Simulation summary

* GeSi6C6Sn [Cm], neutral Sn interstitial, 28-atom cell, from the pure elements: DFT-PBEsol E_f 8.1 eV
* trigonal BaHfV₂O₈ [P3̄m1]: DFT-r2SCAN compression modulus 72 GPa
* Ca6SiGeO2 [Fm-3m]: DFT-HSE06 atomic volume 21 Å3/atom
* Zr3V2C5 [C2/m], N substituting for C (next to 3 V and 3 Zr), 1 in 15: DFT-PBEsol average DOS within approximately ±0.4 eV of the Fermi level 0.385 states/eV per atom
* trigonal Sr₂CaO₃ [P3̄m1], Rb_Sr, substituted fraction x = 1/8: DFT (LDA) (remark: doubtful: the moment doesn't fit the electron count, so bands are partly filled on this k-mesh) calculated largest energy gap near the Fermi level 3.212 eV, calculated gap between the highest occupied and lowest unoccupied levels 0.000 eV
* Sn2HgO2Cl2 [C2/m]: DFT-r2SCAN average distance between Sn and its 3 nearest neighbours 2.287 Å
* rhombohedral KSnF₃ [R3̄]: SevenNet-0 (machine-learned potential) isotropic shear modulus μ (Hill approximation) 7.46 GPa, E_Hill 18.91 GPa, stiffness matrix element C11 34.58 GPa, stiffness matrix element C12 17.49 GPa, stiffness matrix element C13 4.97 GPa, stiffness matrix element C33 14.76 GPa
* monoclinic Mg₂Cd₂SeTe₃ [C2]: r²SCAN-L calculated largest energy gap near the Fermi level 1.535 eV, calculated gap between the highest occupied and lowest unoccupied levels 1.535 eV
* MoSi2-type Ti₂Pd [I4/mmm], Ge_Ti, substituted fraction x = 1/18: DFT-r2SCAN average DOS within approximately ±0.4 eV of the Fermi level 0.736 states/eV per atom
* α-TeO2 [P41212], Hf substituting for Te, 1 in 8: rev-vdW-DF2 (remark: doubtful: it includes the strain energy of another functional's geometry) substitution energy E_sub -8.1 eV
* orthorhombic CuGeO₃ [Pmma], F_O (3-fold site), substituted fraction x = 1/18: r²SCAN+D3(BJ) (remark: not the ground state) cell length a 7.940 Å, lattice parameter b 2.956 Å, unit cell dimension c 4.964 Å, avg. dopant–NN distance (3 neighbors) 2.123 Å, per-atom volume change ΔV/V0 -0.712 %
* monoclinic Mg₂V₃O₈ (100) [C2/m], 14.6 Å thick film: DFT-r2SCAN largest single-site spin moment (m_max) 0.874 μB
* hexagonal Y₁₀Ga₃As₃ [P6̄2m], neutral V_As, 32-atom host supercell, chemical potentials taken from the elemental phases: DFT-HSE06 (remark: doubtful: it includes the strain energy of another functional's geometry) E_f 4.6 eV
* triclinic RbCdGeAs₂ [P1̄], neutral Xeᵢ, supercell size: 40 atoms: TASK calculated largest energy gap near the Fermi level 1.564 eV, calculated gap between the highest occupied and lowest unoccupied levels 1.564 eV
* AlP [P42/mnm], (001) surface, 7.8 Å film: WC CBM depth below vacuum 3.8 eV
* tetragonal YPt₂Cu₂ [I4/mmm]: vdW-DF-C09 average DOS within approximately ±0.4 eV of the Fermi level 0.348 states/eV per atom
* orthorhombic MgGeSbAs [I2₁2₁2₁]: DFT-HSE06 isotropic shear modulus μ (Hill approximation) 25.25 GPa, E_Hill 65.08 GPa, Poisson's ratio (Hill) 0.289, aggregate compressional wave velocity VP 4.399 km/s, shear sound speed (polycrystalline) 2.398 km/s, Debye temperature derived from elastic moduli 263.0 K
* orthorhombic ordered ZrI₀.₅Br₂.₅ [Amm2]: rVV10 average DOS within approximately ±0.4 eV of the Fermi level 0.650 states/eV per atom
* orthorhombic YPt₂Ge₂ [Cmme], Pb_Ge (4-fold site), substituted fraction x = 1/12: DFT-HSE06 (remark: doubtful: it includes the strain energy of another functional's geometry) substitution energy E_sub 1.3 eV
* cubic Ra₂PbTeO₆ (110) [Fm3̄m], 12.3 Å thick film: DFT-PBEsol (remark: doubtful: the cell isn't fully relaxed) specific surface energy 0.6 J m-2
* trigonal Hf₂ZrS₃Se₃ [P31m], two-dimensional crystal, 2-layer: HSE06+D3 hole eff. mass (directional harmonic avg.) 0.222 m_e
* tetragonal BaAgSn (100) [P4/nmm], 9.7 Å thick film: DFT-PBEsol average DOS within approximately ±0.2 eV of the Fermi level 0.742 states/eV per atom
* Zr4SnC2Sb [P-6m2], (11-20) surface, 6.7 Å film: DFT (LDA) E_vac − EF 3.8 eV
* monoclinic NbMo₂Se₄Te₂ [Cm]: DFT-r2SCAN (remark: doubtful: it includes the strain energy of another functional's geometry) heat of formation -0.6 eV per atom
* triclinic Y₆Bi₂Sb₃Te [P1̄], In_Sb (site 1 of 2), substituted fraction x = 1/9: DFT-r2SCAN average DOS within approximately ±0.4 eV of the Fermi level 0.213 states/eV per atom
* rhombohedral CsClF₂ [R3̄m]: DFT-HSE06 calculated largest energy gap near the Fermi level 5.604 eV, calculated gap between the highest occupied and lowest unoccupied levels 5.604 eV
* TiMn2Al [Fm-3m], neutral Ti-on-Al antisite, 32-atom cell: N12 (remark: doubtful) total spin moment ms of the cell 22.14 μB
* monoclinic Mn₄CrO₈ [C2/m], Ni_Mn (site 2 of 3), substituted fraction x = 1/8: PBEsol+DMFT (remark: not the ground state) maximum PM-phase persistent d-shell moment 4.790 μB, max. d-shell μ_inst 4.812 μB
* orthorhombic Ba₂PbSrO₄ [Cmmm]: DFT-PBEsol electron effective mass 0.57 m_e
* hexagonal Zn₂Mo₃O₈ [P6₃mc], Mn_Zn (6-fold site), substituted fraction x = 1/4: r²SCAN0 total spin moment ms of the cell 5 μB, largest single-site spin moment (m_max) 4.415 μB
* monoclinic In₃AlP₂SbAs [Cm]: DFT-PBEsol (remark: doubtful: the gap is so narrow that the bands may be inverted) hole eff. mass (directional harmonic avg.) 0.095 m_e
* La8PtPd5 [I-4], neutral Pd vacancy (site 1 of 2), 28-atom cell: optB88-vdW average DOS within approximately ±0.4 eV of the Fermi level 1.011 states/eV per atom